DFT results

ZrOs (space group Pm-3m) by PBEsol → single-crystal elastic constant C44 96.98 GPa, melting temperature Tm 2202 K, νH 0.294, longitudinal sound velocity vl (polycrystalline) 5.235 km/s, polycrystalline transverse sound velocity 2.826 km/s, Debye temperature derived from elastic moduli 364.4 K